First-principles data

| crystal | symmetry | system | theory | work function [eV] |
|---|---|---|---|---|
| GdNi2Sn2 | P4/nmm | (103)-oriented surface | r²SCAN | 4.16 |
| VIr2 | I41/amd | (112) surface | r²SCAN | 4.59 |